OsAl (space group Pm-3m), Cl at a vacancy trap on the Os sublattice, Cl adjacent to 8 Al and 5 Os; r2SCAN meta-GGA; q_Bader(Cl): -0.88 e; Bader atomic volume of chlorine: 17.3 Å³
uncovered (0001) face of ruthenium, Cl atom (bonded to Si) of intact adsorbed Si(nPr)Cl3, coverage 0.99 × 10¹⁴ cm⁻²; r2SCAN on r2SCAN+rVV10 geometries (remark: at best metastable, as a reacted form is lower); ground-state q_Bader(Cl): -0.74 e
hydroxylated α-Al2O3 (0001) facet with bridge-bonded OH at a surface concentration of 15.3/nm², Cl atom (bonded to Mo; one of 3 alike) of intact adsorbed MoOCl4, coverage 0.73 × 10¹⁴ cm⁻²; r2SCAN on r2SCAN+rVV10 geometries (remark: a bond of the surface opens; less sure, as electrons probably drifted into a level that the hole pulls down; a charge-transfer final state, so the main line may lie higher); net Bader charge of the core-ionized chlorine atom, core-hole charge included: 0.10 e; adsorbate Bader electron gain in the core-hole state (overstates charge transfer): 0.46
Mo(110) surface with a 1/2 ML (2×1) oxygen overlayer in threefold sites, Cl atom (in Cl3Hf; bonded to Hf, and to 2 Mo of the surface) of the adsorbed product of the step HfCl4 → HfCl3* + Cl*, coverage 0.89 × 10¹⁴ cm⁻²; r2SCAN on r2SCAN+rVV10 geometries (remark: the product may have lower forms); ground-state q_Bader(Cl): -0.64 e; net Bader charge of the core-ionized chlorine atom, core-hole charge included: -0.04 e; adsorbate Bader electron gain in the core-hole state (overstates charge transfer): 0.53
SiO2 (amorphous, dried, strained and exposed Si, free OH: 1.4/nm²), Cl atom (in Cl5Si2; bonded to Si; one of 5 alike) of reacted Si2Cl6 (split into Cl5Si2 (on O) and Cl (on Si)), coverage 0.69 × 10¹⁴ cm⁻²; r2SCAN on r2SCAN+rVV10 geometries (remark: one small patch, and a learned potential made the glass; the surface is metastable, as it has a lower form; other products may be lower); ground-state q_Bader(Cl): -0.73 e; net Bader charge of the core-ionized chlorine atom, core-hole charge included: 0.02 e; adsorbate Bader electron gain in the core-hole state (overstates charge transfer): 0.07; initial-state Cl 2p3/2 CLS range over like atoms (max − min): 0.11 eV
clean RuAl(110), Cl atom (bonded to W) of intact adsorbed WOCl4, coverage 1.00 × 10¹⁴ cm⁻²; r2SCAN on r2SCAN+rVV10 geometries (remark: at best metastable, as a reacted form is lower); ground-state q_Bader(Cl): -0.52 e
Si0.5Ge0.5(100)-2×1 with 1 ML of Cl (one on every dimer atom), surface Cl atom (bonded to Si; 0.1 Å below the surface's top heavy atom; one of 4 alike); r2SCAN on r2SCAN+rVV10 geometries (remark: one random arrangement of the alloy); ground-state q_Bader(Cl): -0.73 e; net Bader charge of the core-ionized chlorine atom, core-hole charge included: -0.01 e
uncovered (111) face of copper, Cl atom (in Cl2Mo; bonded to Mo, and to Cu of the surface; one of 2 alike) of the adsorbed product of the step MoCl3* → MoCl2* + Cl* (earlier: MoCl5 dissociates at its bond to Cl, then the fragment gives Cl to the face), coverage 1.14 × 10¹⁴ cm⁻²; r2SCAN on r2SCAN+rVV10 geometries (remark: the product may have lower forms); ground-state q_Bader(Cl): -0.58 e; net Bader charge of the core-ionized chlorine atom, core-hole charge included: -0.03 e; adsorbate Bader electron gain in the core-hole state (overstates charge transfer): 0.73
uncovered (111) face of iridium, Cl atom (bonded to Si, and to Ir of the surface; one of 3 alike) of intact adsorbed SiCl4, coverage 0.98 × 10¹⁴ cm⁻²; r2SCAN on r2SCAN+rVV10 geometries (remark: at best metastable, as a reacted form is lower); ground-state q_Bader(Cl): -0.53 e; net Bader charge of the core-ionized chlorine atom, core-hole charge included: -0.03 e; adsorbate Bader electron gain in the core-hole state (overstates charge transfer): 0.73
TiN(111), with a full layer of O in the places of the next N, and H on one O in three, Cl atom (bonded to Mo; one of 2 alike) of intact adsorbed MoOCl4, coverage 1.08 per nm²; r2SCAN on r2SCAN+rVV10 geometries (remark: an idealized termination; a bond of the surface opens; a charge-transfer final state, so the main line may lie higher); net Bader charge of the core-ionized chlorine atom, core-hole charge included: 0.03 e; adsorbate Bader electron gain in the core-hole state (overstates charge transfer): 0.79
one chlorine atom introduced into the amorphous Ta2N structure, in one simulation cell, at the energetically most favorable site, 2.44, 2.46, 2.50 and 2.72 Å from neighboring Ta atoms; r2SCAN meta-GGA (remark: a learned potential made the glass); partial charge on chlorine from Bader analysis: -0.83 e; estimated chlorine partial volume v_Cl: 13.6 Å³; max. host atom displacement (N moves most): 0.69 Å
hydroxyl-covered monoclinic HfO2(-111) with OH densities of 2.3 nm⁻² (terminal) and 2.3 nm⁻² (bridging), Cl atom (bonded to Hf of the surface; accepting an H bond from O) of reacted SiMe3Cl (split into C3H9Si (on O) and Cl (on Hf)), coverage 0.76 × 10¹⁴ cm⁻²; r2SCAN on r2SCAN+rVV10 geometries (remark: other products may be lower); ground-state q_Bader(Cl): -0.73 e; net Bader charge of the core-ionized chlorine atom, core-hole charge included: 0.03 e; adsorbate Bader electron gain in the core-hole state (overstates charge transfer): 0.21
bare (100)-oriented silicon surface with asymmetric dimers in a primitive (2×2) pattern, Cl atom (bonded to Si; Cl-Si 2.26 Å) of intact adsorbed Si2Cl6, coverage 0.85 × 10¹⁴ cm⁻²; r2SCAN on r2SCAN+rVV10 geometries (remark: at best metastable, as a reacted form is lower); ground-state q_Bader(Cl): -0.74 e; net Bader charge of the core-ionized chlorine atom, core-hole charge included: -0.06 e; adsorbate Bader electron gain in the core-hole state (overstates charge transfer): 0.38
monoclinic ZrO2 (space group P21/c), H_i-Cl_O, charge +2, on the O site with 3 Zr at 2.05 to 2.16 Å, atom: Cl with 5 Zr at 2.44 to 3.29 Å and 9 O at 2.64 to 3.08 Å, part of the defect; r2SCAN meta-GGA; Cl Bader charge q (ground state): -0.68 e
bare Rh(111), Cl atom (in Cl5W; bonded to W, and to Rh of the surface; one of 3 alike) of reacted WCl6 (split into Cl5W (on Rh) and Cl (on Rh)), coverage 1.01 per nm²; r2SCAN on r2SCAN+rVV10 geometries (remark: other products may be lower); ground-state q_Bader(Cl): -0.44 e; net Bader charge of the core-ionized chlorine atom, core-hole charge included: 0.00 e; adsorbate Bader electron gain in the core-hole state (overstates charge transfer): 0.78; initial-state Cl 2p3/2 CLS range over like atoms (max − min): 0.33 eV
bare NiSi(010), in the setting Pnma, whose b is the shortest axis, Cl atom (bonded to W) of intact adsorbed WOCl4, coverage 0.89 per nm²; r2SCAN on r2SCAN+rVV10 geometries (remark: the thin slab distorts; the surface is metastable, as it has a lower form; at best metastable, as a reacted form is lower; a charge-transfer final state, so the main line may lie higher); net Bader charge of the core-ionized chlorine atom, core-hole charge included: 0.03 e; adsorbate Bader electron gain in the core-hole state (overstates charge transfer): 0.84
clean CoSi2(111) with the surface stacking sequence Si/Co/Si, Cl atom (bonded to Al, and to Si of the surface; one of 2 alike) of intact adsorbed AlCl3, coverage 0.91 × 10¹⁴ cm⁻²; r2SCAN on r2SCAN+rVV10 geometries; ground-state q_Bader(Cl): -0.77 e; net Bader charge of the core-ionized chlorine atom, core-hole charge included: -0.10 e; adsorbate Bader electron gain in the core-hole state (overstates charge transfer): 0.45
amorphous InGaZnO4 with 6.9 OH per nm², Cl atom (in Cl2HSi; bonded to Si; accepting an H bond from O; one of 2 alike) of reacted SiHCl3 (split into Cl2HSi (on O) and Cl (on Ga)), coverage 0.86 per nm²; r2SCAN on r2SCAN+rVV10 geometries (remark: one small patch, and a learned potential made the glass; the surface is metastable, as it has a lower form; other products may be lower); ground-state q_Bader(Cl): -0.75 e; net Bader charge of the core-ionized chlorine atom, core-hole charge included: 0.01 e; adsorbate Bader electron gain in the core-hole state (overstates charge transfer): 0.14
Ta2N (space group P-31m), Cl at a vacancy trap on the Ta sublattice, Cl adjacent to 5 Ta and 4 N; r2SCAN meta-GGA; q_Bader(Cl): -0.77 e; Bader atomic volume of chlorine: 16.2 Å³
uncovered (111) face of platinum, Cl atom (in Cl3Hf; bonded to Hf, and to Pt of the surface) of the adsorbed product of the step HfCl4 → HfCl3* + Cl*, coverage 0.94 × 10¹⁴ cm⁻²; r2SCAN on r2SCAN+rVV10 geometries (remark: the program warned about the relaxation's electronic state; the product may have lower forms); ground-state q_Bader(Cl): -0.54 e; net Bader charge of the core-ionized chlorine atom, core-hole charge included: 0.01 e; adsorbate Bader electron gain in the core-hole state (overstates charge transfer): 0.55
Si3N4(0001) (β phase, NH2: 6.0 nm⁻², NH: 6.0 nm⁻²), Cl atom (bonded to Si; Cl-Si 2.28 Å; one of 2 alike) of intact adsorbed Si2Cl6, coverage 0.67 × 10¹⁴ cm⁻²; r2SCAN on r2SCAN+rVV10 geometries; ground-state q_Bader(Cl): -0.76 e; net Bader charge of the core-ionized chlorine atom, core-hole charge included: -0.02 e; adsorbate Bader electron gain in the core-hole state (overstates charge transfer): 0.11; initial-state Cl 2p3/2 CLS range over like atoms (max − min): 0.28 eV
an extra Cl atom in amorphous Ti42Si8N50, in one cell, at the highest saddle of the easiest endless path, with nearby atoms Si 2.16, Ti 2.23, Si 2.37, Ti 2.43, Ti 2.54 Å away; r2SCAN meta-GGA (remark: a learned potential made the glass); partial charge on chlorine from Bader analysis: -1.04 e; estimated chlorine partial volume v_Cl: 22.0 Å³; max. host atom displacement (Si moves most): 1.15 Å